Calculated properties

aqueous conversion of [Hf(C3H2O4)(OH)3(H2O)]⁻ (distorted octahedral, singlet, ligand bound by 2 carboxyl O) to [Hf(C3H2O4)(OH)3]⁻ (trigonal bipyramidal, singlet, ligand bound by 2 carboxyl O), balanced by liquid water; ligand, in any protonation state: malonate by PBE0-D3(BJ)/SMD//B3LYP-D4 with no outer waters (remark: not checked against measurements) -> standard Gibbs free energy change at 25 °C 12.3 kJ/mol
CH<sub>2</sub>CNH* dissociation to CHCNH* + H* at the (111) surface of rhodium by optB88-vdW//rev-vdW-DF2 (remark: the same calculation in rev-vdW-DF2 missed its lab check) -> activation barrier relative to the adsorbed reactant 0.79 eV, transition-state energy relative to the gas-phase reactant -1.48 eV
β-silicon nitride, substitutional C on the N site complexed with substitutional C on the Si site, charge 0, spin 1/2, on the N site with 3 Si at a mean 1.73 Å, about Cs symmetry, nucleus: Si with 4 N at 1.72 to 1.77 Å, 4.03 Å from the atom with the most spin, mean of 2 alike by PBEsol on HSE06 geometries -> net unpaired spin inside the atomic Voronoi polyhedron 0.003 electrons
bare Mo(110), reaction C5H7O2* + H2O → Hacac + OH* at a full inhibitor layer of acetylacetone (enol) (bound by Hacac → C5H7O2* + ½ H2; 3.3 per nm²), 1.54 nm² cell by r2SCAN+rVV10 (remark: this method missed its lab check on layers' densities and losses; a higher saddle may lie on the way; the reference surface relaxed to a lower form) -> E<sub>TS</sub> relative to the separated reactants 0.31 eV